{"compound": "Cu-for-Ni substitution at the Si-terminated NiSi2(111) ∥ Ti-terminated TiN(111) CSL interface", "system": "A = 0.88 nm² per solute, coincidence lattice of 7:12 surface meshes, azimuthal rotation 10.9°, TiN strained by -2.8% and -2.8%", "method": "r2SCAN meta-GGA", "remark": "not checked against measurements; an idealized interface, with no sites tried inside the TiN; the conductor would break within itself first", "segregation energy at the TiN fracture surface relative to substitutional solute in bulk NiSi2 (negative if favourable) [eV]": 0.71}